According to r²SCAN+rVV10, a V_S carrying 2 extra H atoms near the amorphous HfO₂/single-layer WS₂ interface (1.5 Å from interface 1 in monolayer WS₂) (remark: one site in one model; the passivant doesn't stay bonded at the defect; its depth differs with its charge; not checked against measurements) has a reaction energy for passivation exchanging atoms with gas-phase H₂, Fermi level at mid-gap of monolayer WS₂, exothermic negative of -1.48 eV.
According to HISS + one-dimensional multiphonon theory with HSE06 coupling, the point defect Mn(Al) in α-Al₂O₃ (R3̄c) (μ_tot(q = +1) = 3 μB, μ_tot(q = 0) = 4 μB) (remark: a lower electronic state was found; the carrier changes its orbital on the way; depends on where the coupling is taken; such values missed their lab check badly, and real capture can be far faster) has a σp(T = 300 K) for direct multiphonon capture of a hole at a defect of charge 0 of 1.9e-20 cm².
At the r²SCAN + T-matrix and Boltzmann transport level, the point defect Hᵢ in B3 AlP (defect charge -1, carrier-phonon scattering not included) (remark: this method missed its lab check on dopants that give free carriers; the defect's scattering is probably a little low) shows a critical defect concentration for a 10% drop in κL at room temperature of 3.5e+18 cm⁻³ and a critical defect concentration for a 50% drop in κL at room temperature of 7.9e+19 cm⁻³.
According to PBEsol ΔSCF on r²SCAN+rVV10 geometries, a surface Hf atom (bonded to 6 O, and to O of the adsorbate; 3.3 Å below the adsorbate-free surface's top heavy atom) beside intact adsorbed tBuOH on non-crystalline HfO₂ carrying 6.7 OH per nm² of surface (0.84 nm⁻² coverage) (remark: its lab check passed, but had no case like this; one small patch, and a learned potential made the glass; its calibration, in a metal, may not carry over; less sure for a transition metal in a compound) has a Hf 4f7/2 BE (vs. E_vac of the adsorbate-free surface, one-point calibration to experiment) of 20.46 eV.
According to r²SCAN+rVV10, the reaction Si-C + H2S → Si-SH + H-C of one molecule with one Si-C bond in amorphous SiC:H dielectric whose H atomic fraction is 42% (represented by Si₄₀C₄₄H₆₀) (one scissile bond of 1.9 Å picked for a low-energy TS, attacked Si centre bearing 4 C, departing C bearing 4 Si at 86°, 121° and 122° to the scissile bond) (remark: the glass is a bond-switching model; rough, as the saddle's unstable mode wasn't resolved) has a zero-point energy correction to the transition-state energy relative to the free gas and the empty glass of 0.07 eV.
According to r²SCAN+rVV10 in VASP, Ta(NMe2)5 adsorbed on fluorinated bixbyite In2O3(111), with 3.4 bridging F per nm² (undissociated, 0.56 molecules/nm²) (remark: not checked against measurements; a bond of the surface opens) has a binding energy to the surface (negative if bound) of -2.10 eV.
According to r2SCAN, an O atom (bonded to 3 In and 1 Zn; 3.78 Å from the defect) at interstitial H (charge +1; as a hydroxyl; nearest metals In at 2.5 Å, Zn at 2.5 Å, Zn at 2.8 Å, In at 2.9 Å and In at 3.0 Å) in amorphous phase of In-Ga-Zn-O with 3:2:1 cation stoichiometry (remark: not checked against measurements; a learned potential made the glass; without the cell's charged background, about 0.2 eV higher per unit of positive charge; with the core hole its sign may differ) has an O 1s binding energy shift in the initial-state approximation, relative to the O mean in the pristine film of 0.61 eV and an O 1s binding energy shift in the initial-state approximation, relative to the same atom without the defect of 0.23 eV.
According to G0W0@ωB97X-D3(BJ)//ωB97X-D3(BJ), gaseous SnH2I2 (name: dihydridodiiodotin) has an EB of occupied level 1 (numbered from the HOMO, degenerate levels grouped) of 9.8 eV.
At the transition-state theory with Eckart tunneling on CCSD(T)//ωB97X-D3(BJ) level, the vapor-phase ligand metathesis of YCl₃ with SiH₂I₂ giving YCl₂I and SiH₂ClI (remark: not checked against measurements; its basis overbinds saddles with such heavy atoms, so the barrier is probably too low) shows a common logarithm of the high-pressure limiting rate coefficient in cm³ molecule⁻¹ s⁻¹ at 100 °C of -16.5, a common logarithm of the high-pressure limiting rate coefficient in cm³ molecule⁻¹ s⁻¹ at 200 °C of -16.2, a common logarithm of the high-pressure limiting rate coefficient in cm³ molecule⁻¹ s⁻¹ at 300 °C of -16.0 and a common logarithm of the high-pressure limiting rate coefficient in cm³ molecule⁻¹ s⁻¹ at 400 °C of -15.8.
According to RPBE//rev-vdW-DF2, the reaction SiH3OC(CH3)(CHC(CH3)(O))* → SiH2OC(CH3)(CHC(CH3)(O))* + H* on Ir(100) (remark: a lower, chelated state may have been missed; it probably has a faster way to split; the saddle is mainly another motion than the bond's breaking) has an Ea from the adsorbed reactant of 0.14 eV.
According to TASK on r²SCAN geometries, P-4m2 GaAlAs₂ with 6.8×10²⁰ Be atoms/cm³ occupying 6.25% of the Ga positions (ordered alloy, periodic dopants in charge state q = 0, undoped lattice parameters from r2SCAN, w/o SOC) (remark: the same calculation in HSE06 missed its lab check) has a hole optical effective mass of 0.484 m₀ and an unscreened free-carrier plasma energy of 1.40 eV.
According to r²SCAN+rVV10, polar orthorhombic (Pca21) Hf₀.₅Zr₀.₅O₂ with Tm on 6.25% of the cation sites and compensating vacancies on 1.56% of the O sites (σ = 0, Hf₁₅Zr₁₅Tm₂O₆₃ SQS (one configuration), homogeneous P reversal through P4_2/nmc) has an average anion displacement relative to the cations of 0.539 angstrom and an anion effective charge Z_eff averaged over its displacement of -1.96 e.
According to r²SCAN+rVV10, the point defect Nᵢ in cristobalite-like GeSe₂ (I4̄2d) (remark: this charge state isn't settled) has a net atomic charge of N from Bader analysis, defect charge state -3 of -1.37 e.
According to HISS, tin substituting for gallium near the interface of amorphous SiO₂ on amorphous InGaZnO₄, model 2 (within a-InGaZnO₄, 4.8 Å beyond interface 1, first shell of 5 O) (remark: one site in one model; shallow levels aren't counted) has a most stable charge state over the full EF range of the a-InGaZnO₄ bandgap of 1 e.
At the HSE06-D3(BJ) level, the band of the Si-N stretch of NH2 bonded to Si (one mode per cell) at the reacting site after the step N-H* + SiMe3Cl → N-SiMe2Cl* + CH4 on β-Si₃N₄(0001) (NH₂: 6.0 nm⁻², NH: 6.0 nm⁻²) (cell area 1.5 nm²) (remark: not checked against measurements; the product may have lower forms) shows an IR intensity per cell with the field normal to the surface of 18 km/mol.
According to HSE06, V_O near the a-HfO₂/a-SiO₂ interface, model 2 (1.8 Å into the amorphous HfO2 from interface 1, total charge 0, reaction: among the atoms of the O vacancy + H2, a step that breaks Hf-O, Hf-O, Hf-H, Hf-H, Hf-O and Hf-O and forms Hf-H, Hf-H, Hf-O and Hf-H) (remark: one path at one site in one model; not checked against measurements) has an initial-state energy relative to the isolated neutral site and gas-phase H₂ of -0.89 eV and a ΔEFS vs. neutral site + H₂(g) of -1.69 eV.